Within GGA-PBEsol, Mg2Cu2SiGeO8 [Imm2] (biaxially strained by +3.6% in the (100) plane) (remark: doubtful) is found to have an energy relative to the unstrained cell of 23.93 meV/atom.
CuInO2 [P3m1] (on the lattice of CuGaO2) was studied in HSE06, where its calculated band gap equals 0.00 eV.
Within PET-OMat-S (machine-learned potential), CuPTe2 [R-3m] (remark: without LO-TO splitting) is found to have a top optical phonon of 261 cm⁻¹.
L12 LuAl3 [Pm-3m] (biaxially strained by +2% in the (001) plane) was studied in GGA-PBE, where its volume equals 19.0 Å³ per atom.
TiSiC2 [P3m1] was studied in LDA, where its volume equals 11.4 Å³ per atom.
Within HSE06@PBE, an atomically thin sheet of ZrSSe is found to have a calculated band gap of 1.51 eV.
Within GGA-PBE, Ca5ZnO6 [P-6m2] (biaxially strained by +1.5% in the (0001) plane) is found to have a volume of 16.3 Å³ per atom.
Within LDA, HfSn3S2Se6 [P3m1] is found to have a volume of 23.9 Å³ per atom.
KH [Fm-3m] was studied in HSE03, where its calculated smallest direct gap equals 4.256 eV.
Within r²SCAN, HfZrTi4N6 [C2/m] is found to have a density of states within about 0.4 eV of the Fermi level of 0.370 states/eV per atom.
Within HSE06+D3(BJ)-ATM, LaSc2RuO6 [R3] is found to have a calculated band gap of 0.00 eV.
Ba5Ge3H [I4/mcm] was studied in GGA-PBE, where its volume equals 33.8 Å³ per atom.
Within SevenNet-0 (machine-learned potential), nickel(II) telluride [R-3m] (remark: doubtful: it includes the strain energy of another functional's geometry) is found to have an energy of formation of -0.15 eV per atom. Experimentally, NiTe (NiAs type, P63/mmc) has a formation enthalpy of -8.52 kcal/mol (298 K).
Within LAK, Pb2SSe [P-1] (ordered P-1 structure) (remark: doubtful: it includes the strain energy of another functional's geometry) is found to have an energy relative to the C2/m order of 1.718 meV/atom.
In3Ga2AlAs6 [Cm] was studied in MACE-MPA-0 (machine-learned potential), where its lowest optical phonon at the zone centre (negative if imaginary) equals 44.21 cm⁻¹.
B2 ZrRu was studied in GGA-PBE (remark: without LO-TO splitting), where its top optical phonon equals 181 cm⁻¹.